First-principles data

Task: estimate the HSE06 hybrid DFT result for BaZn2Al(11-20) [#166] (t_film = 4.4 Å) (remark: doubtful: it includes the strain energy of another functional's geometry).
Answer: surface energy 0.65 J/m²

Task: estimate the DFT (PBEsol) result for Zn6Sb3AsO12 [#7].
Answer: shear modulus (Hill average) 15.10 GPa, Young's modulus (Hill average) 35.77 GPa, highest zone-centre vibration of the computed cell 734.0 cm⁻¹, energy of mixing from Zn3As2O6 and Zn3Sb2O6 in the P21/c structure 1.806 meV/atom, Poisson's ratio (Hill average) 0.185 and longitudinal speed of sound in a polycrystal 2.826 km/s

Q: What does r2SCAN meta-GGA give for Pb2CdS3 [#44]?
A: The mean electron mass is 0.24 electron masses.

Task: estimate the r2SCAN meta-GGA result for a Pd substitutional on Au in Ti6PtAu [#200] (site fraction 1/4).
Answer: substitution energy 0.17 eV

Task: estimate the HSE06 hybrid DFT result for Na6CdGe2(010) [#12] (t_film = 7.8 Å).
Answer: density of states within about 0.2 eV of the Fermi level 0.349 states/eV per atom

Q: What does optPBE-vdW give for AgAuSn2Sb2 [#29] (remark: doubtful: it includes the strain energy of another functional's geometry)?
A: The energy of mixing from AuSnSb and AgSnSb in the Pbca structure is 19.48 meV/atom.

Q: What does AM05 give for a Li substitutional on Si in Ta2Si [#140] (site fraction 1/8) (remark: doubtful: it includes the strain energy of another functional's geometry)?
A: The substitution energy is 2.88 eV.

Task: estimate the DFT (PBEsol) result for the (100) surface of FeIr2Rh [I4/mmm] (7.6 Å film).
Answer: net moment 0.79 μB per atom